Computed values

1. In₅AlSb₆ (Pm): DFT-LDA energy of formation -0.08 eV/atom
2. Sn₂PbSiGe₄ (Pm): DFT-LDA energy of formation 0.14 eV/atom
3. Ru₂B₃ (P6₃/mmc): GGA-PBE (remark: doubtful: it includes the strain energy of another functional's geometry) energy of formation -0.32 eV/atom
4. Ta2MoO8, sheet: r²SCAN+D3(BJ) energy of formation -2.43 eV/atom
5. Sr₂ZrPbO₆ (P4/mbm): SevenNet-0 (machine-learned potential) energy of formation -2.49 eV/atom
6. CuAlSnO₄ (Imma): DFT-LDA energy of formation -1.86 eV/atom
7. Bi2O2Te (I4/mmm): GGA-PBE energy of formation -0.87 eV/atom
8. Sn2GeSi (P3m1): GGA-PBE (remark: doubtful: it includes the strain energy of another functional's geometry) energy of formation 0.13 eV/atom